DFT results

Calculations on CaLaAlGeN4 in P2_1 with HSE06 hybrid DFT yield a volume of 13.5 Å³/atom.